{"compound": "Pd2OF2", "space_group": "I4_1/amd", "system": "electrons as charge carriers", "method": "HSE06 + spin-orbit coupling", "peak τ-scaled power factor σS²/τ at 300 K [×10¹⁰ W/(m K² s)]": 16, "peak τ-scaled power factor σS²/τ at 600 K [×10¹⁰ W/(m K² s)]": 32, "peak τ-scaled power factor σS²/τ at 900 K [×10¹⁰ W/(m K² s)]": 39}